{"compound": "MnInO2(BO3)", "space_group": "#14", "method": "r²SCAN+U", "formation energy [eV atom⁻¹]": -2.14}